Simulation summary

cubic Cr3B7O13I (space group F-43c) was studied in r²SCAN+U, where its mean phonon frequency ⟨ω⟩ for Cr atoms equals 224 1/cm, its mean phonon frequency ⟨ω⟩ for B atoms equals 840 1/cm, its mean phonon frequency ⟨ω⟩ for O atoms equals 608 1/cm and its mean phonon frequency ⟨ω⟩ for I atoms equals 98 1/cm.